| compound | space group | system | method | calculated E_gap [eV] |
|---|---|---|---|---|
| Ti5RuFe4 | P4/mmm | - | PBEsol+SOC | 0.00 |
| TaW2SnS8 | P3m1 | uniaxially strained by +3% along [11-20], zero transverse strain | LDA | 0.00 |